First-principles data

Within HSE06 hybrid DFT, aluminum-site lead (site 2 of 3) in Al3P2As (Cmc2_1, #36) (1 out of 36) is found to have a calculated widest band gap in the vicinity of the Fermi level of 1.610 eV and a calculated E_gap (HOMO-LUMO) of 0.000 eV.
Within r2SCAN+D4, Cd5HgSSe5 (R3, #146) is found to have a calculated widest band gap in the vicinity of the Fermi level of 0.840 eV and a calculated E_gap (HOMO-LUMO) of 0.840 eV.
Se substituting for Ti in LiNbO3-type ZnTiO3 (R3c) (1 in 8) was studied in vdW-DF, where its calculated widest band gap in the vicinity of the Fermi level equals 2.680 eV and its calculated E_gap (HOMO-LUMO) equals 2.680 eV. Experiment gives undoped ZnTiO3 (R-3) a band gap of 3.1 eV.
Within r2SCAN+D3(BJ)-ATM, chlorine-site sulfur (4-fold site) in potassium chloride (KCl3) (P-1, #2) (1 out of 24) is found to have a calculated widest band gap in the vicinity of the Fermi level of 1.032 eV and a calculated E_gap (HOMO-LUMO) of 1.032 eV.
monoclinic AlNbO4 was studied in r2SCANh, where its calculated widest band gap in the vicinity of the Fermi level equals 4.947 eV and its calculated E_gap (HOMO-LUMO) equals 4.947 eV.
Silver-site platinum (4-fold site) in Ag2SiS3 (P2_1/c, #14) (1 out of 8) was studied in HSE06 hybrid DFT (remark: doubtful: a hybrid seldom loses a moment, so this one has probably kept a false state from its start), where its calculated widest band gap in the vicinity of the Fermi level equals 1.666 eV, its calculated E_gap (HOMO-LUMO) equals 0.000 eV, its total magnetization of the cell equals 0.000 μ_B and its maximum local spin moment equals 0.000 μ_B.
Within HSE06 hybrid DFT, a neutral Se-on-Te antisite (site 3 of 6) in Mo4SSeTe6 (Cm) (24-atom cell) is found to have a calculated widest band gap in the vicinity of the Fermi level of 0.695 eV and a calculated E_gap (HOMO-LUMO) of 0.695 eV.
CdIn4P4S (R3m, #160) was studied in HSE06 hybrid DFT, where its calculated widest band gap in the vicinity of the Fermi level equals 1.274 eV and its calculated E_gap (HOMO-LUMO) equals 1.274 eV.